Calculated properties

[r2SCAN+rVV10] monoclinic Ga2O3: net moment = 0.00 μB/atom
[r2SCAN] Li3H (R-3m): net moment = 0.00 μB/atom
[r2SCAN] YScTeSe (R3m): net moment = 0.00 μB/atom
[r2SCAN] La3 Sb1 (P63/mmc) (remark: the magnetic order is undecided): net moment = 0.13 μB/atom
[r2SCAN] LiNb2N3 (Immm): net moment = 0.00 μB/atom
[r2SCAN] Ba1 F8 Sc2 (Amm2): net moment = 0.00 μB/atom
[r2SCAN] Sc2 Tc1 Zn1 (P4/mmm): net moment = 0.00 μB/atom
[r2SCAN] Ir3 Li1 (Imm2): net moment = 0.00 μB/atom
[r2SCAN] Al1 B2 Ti2 (P63/mmc): net moment = 0.00 μB/atom
[r2SCAN] Al1 B4 Ca1 (P6/mmm): net moment = 0.00 μB/atom
[r2SCAN] Fe1 S1 Se1 (Pmn21): net moment = 0.00 μB/atom
[HSE06+D3] As1 Bi1 O3 (P21/c): net moment = 0.00 μB/atom
[r2SCAN] Cu2 Rb1 S4 Ta1 (Ama2): net moment = 0.00 μB/atom
[r2SCAN+rVV10] cubic Na2S: net moment = 0.00 μB/atom
[r2SCAN+rVV10] ordered Li2Ge2Te1.5Se1.5 (Cm): net moment = 0.00 μB/atom
[r2SCAN+rVV10] Be1 Br7 Cl1 Zn1 (C2/c): net moment = 0.00 μB/atom
[r2SCAN] Ag1 Mg2 Sr1 (Cmcm): net moment = 0.00 μB/atom
[r2SCAN] B33 TiNi (Cmcm): net moment = 0.00 μB/atom
[r2SCAN] F2 I1 K3 (P-3m1): net moment = 0.00 μB/atom
[r2SCAN+rVV10] Bi5 K1 Ti3 (P6/mmm): net moment = 0.00 μB/atom
[PBEsol] Sb1 Se2 (P-3m1): net moment = 0.00 μB/atom
[r2SCAN+rVV10] B1 C1 K1 N1 (Cc): net moment = 0.00 μB/atom
[r2SCAN] Re2 Ti1 V1 (Fm-3m): net moment = 0.00 μB/atom
[r2SCAN] Sr3TiNb4O15 tungsten bronze (P4bm): net moment = 0.00 μB/atom